Computed values

formula & symmetry & method & calculated E_g (direct) [eV] \\
\hline
Ba₂Y₂Mn₄O₁₁ & Cmmm, #65 & hybrid DFT (HSE06) & 3.00 \\